| formula | symmetry | case | method | remark | defect formation enthalpy ΔHf [eV] |
|---|---|---|---|---|---|
| tetragonal Fr2NbSeBr5 | #107 | neutral He interstitial defect (He_i), 36-atom cell, from the pure elements | DFT-r2SCAN | - | 0.15 |
| orthorhombic Ga5AlP3Sb3 | #25 | neutral antisite P on the Ga sublattice (P_Ga) (site 1 of 5), 24-atom cell, from the pure elements | DFT-r2SCAN | - | 2.16 |
| monoclinic Au2AgTe4 | #15 | neutral Au self-interstitial (Au_i), 28-atom cell, from the pure elements | DFT-HSE06 | doubtful: it includes the strain energy of another functional's geometry | -0.11 |
| BiAsSe3 | - | neutral antisite As on the Se sublattice (As_Se) (next to 3 As and 3 Bi) in a sheet, 45-atom cell, from the pure elements | DFT-PBEsol | - | 1.38 |
| trigonal NbCoTe2 | #156 | neutral antisite Nb on the Te sublattice (Nb_Te) (4-fold site), 36-atom cell, from the pure elements | PET-OMat-S (machine-learned potential) | doubtful: it includes the strain energy of another functional's geometry | 4.33 |
| orthorhombic Pd8InSn2 | #71 | neutral Sn vacancy (V_Sn), 33-atom cell, from the pure elements | SevenNet-l3i5 (machine-learned potential) | - | 3.05 |
| orthorhombic CdHg2Te3 | #25 | neutral Hg self-interstitial (Hg_i), 24-atom cell, from the pure elements | r2SCAN-L | doubtful: it includes the strain energy of another functional's geometry | 1.46 |
| trigonal Ge11Si | #157 | neutral Li interstitial defect (Li_i), 72-atom cell, Ge-rich | r2SCAN+D3(BJ)-ATM | - | 0.14 |
| Ga2TeSe | - | neutral Te vacancy (V_Te) in a sheet, 32-atom cell, from the pure elements | DFT (LDA) | doubtful: it includes the strain energy of another functional's geometry | 2.40 |
| monoclinic Ag5F3Br2 | #12 | neutral Ag self-interstitial (Ag_i), 30-atom cell, from the pure elements | r2SCAN+D3(BJ) | doubtful: it includes the strain energy of another functional's geometry | 0.98 |
| tetragonal La3SnO2 | #139 | neutral La vacancy (V_La) (4-fold site), 30-atom cell, from the pure elements | r2SCAN+SOC | doubtful: it includes the strain energy of another functional's geometry | 0.06 |
| tetragonal RhNi | #141 | neutral Ni vacancy (V_Ni), 36-atom cell, Rh-rich | DFT-HSE06 | doubtful: it includes the strain energy of another functional's geometry | 1.59 |
| AsNbO4 | P-1 | neutral Nb interstitial, 36-atom cell, from the pure elements | HSE06+D3(BJ) | doubtful: it includes the strain energy of another functional's geometry | 0.64 |
| σ-nickel(II) pyrophosphate | #14 | neutral Ni vacancy (V_Ni), 44-atom cell, from the pure elements | BEEF-vdW | not the ground state; doubtful: it includes the strain energy of another functional's geometry | 3.14 |
| Mg3Y4Ir | P4/mmm | neutral Y-on-Ir antisite, 32-atom cell, from the pure elements | DFT-r2SCAN | - | 2.92 |
| orthorhombic Sr2Ga3 | #63 | neutral Ga vacancy (V_Ga) (site 2 of 3), 50-atom cell, Sr-rich | r2SCAN+SOC | doubtful: it includes the strain energy of another functional's geometry | 0.77 |
| rhombohedral Ti3Nb2Al2C3 | #166 | neutral N interstitial defect (N_i), 40-atom cell, from the pure elements | optB88-vdW | doubtful: it includes the strain energy of another functional's geometry | -0.74 |
| RuCo3CuAl3 | P4mm | neutral Ru-on-Al antisite (next to 8 Al, 4 Co, 1 Cu and 1 Ru), 32-atom cell, from the pure elements | DFT-r2SCAN | - | 0.43 |
| hexagonal Nb2Mo3N5 | #187 | neutral Mo vacancy (V_Mo) (site 2 of 2), 40-atom cell, from the pure elements | DFT-r2SCAN | - | 0.62 |
| cubic Ti3Cu2O | #213 | neutral O self-interstitial (O_i), 24-atom cell, from the pure elements | SCAN | doubtful: it includes the strain energy of another functional's geometry | -3.44 |
| cubic YCu3O4 | #223 | neutral Cu vacancy (V_Cu), 32-atom cell, from the pure elements | DFT-PBEsol | - | 0.10 |
| rhombohedral La8Ge3Se5 | #166 | neutral Se vacancy (V_Se) (site 3 of 3), 32-atom cell, from the pure elements | DFT-r2SCAN | - | 5.13 |
| Y2ZnMnO6 | C2/m | neutral O interstitial, 40-atom cell, from the pure elements | DFT-r2SCAN | - | 3.10 |
| tetragonal BaGaAl | #129 | neutral antisite Ga on the Al sublattice (Ga_Al), 24-atom cell, from the pure elements | r2SCAN+SOC | - | -0.11 |
| tetragonal MgPd5Ga | #123 | neutral antisite Mg on the Pd sublattice (Mg_Pd) (12-fold site), 28-atom cell, from the pure elements | DFT-PBEsol | - | -1.34 |
| Hf4ZrC2N3 | I4mm | neutral Zr vacancy, 50-atom cell, from the pure elements | DFT-PBEsol | - | 6.86 |
| LaSc3Zn4 | P4/mmm | neutral La interstitial, 32-atom cell, from the pure elements | MS-PBEl | doubtful: it includes the strain energy of another functional's geometry | 3.65 |
| trigonal LiTl2GaF6 | #164 | neutral antisite Ga on the Tl sublattice (Ga_Tl), 30-atom cell, from the pure elements | DFT-r2SCAN | - | 1.05 |
| orthorhombic SnGe7Se7Te | #25 | neutral Se self-interstitial (Se_i), 32-atom cell, from the pure elements | DFT (LDA) | doubtful: it includes the strain energy of another functional's geometry | 1.18 |
| trigonal Sc2Rh3Ga | #164 | neutral Rh vacancy (V_Rh) (next to 3 Ga and 5 Sc), 36-atom cell, from the pure elements | DFT-PBEsol | - | 1.88 |
| tetragonal NiHfP2 | #129 | neutral P self-interstitial (P_i), 32-atom cell, from the pure elements | DFT-HSE06 | doubtful: it includes the strain energy of another functional's geometry | 4.35 |
| tetragonal Cu2HgSiSe4 | #121 | neutral antisite Si on the Cu sublattice (Si_Cu), 32-atom cell, from the pure elements | N12 | doubtful: it includes the strain energy of another functional's geometry | 2.14 |